DFT-HSE06 predicts that the Ge dangling bond backed by Ge_2O, with added SH, in the interface region of Al2O3 on a Ge(001) substrate (top interface Al2O3/Ge(001), no. 1, 0.8 Å on the Ge side) (remark: one site in one model; the site was built around H, so may be tight; a lower structure may be missing; not checked against measurements) has a passivation reaction energy (negative if exothermic) exchanging atoms with orthorhombic S8 and H2 molecules (Fermi level at mid-gap of Ge) of -0.84 eV and a ΔE_pass (from H2S, 1/2 H2 released, E_F at Ge midgap, negative if exothermic) of -0.41 eV.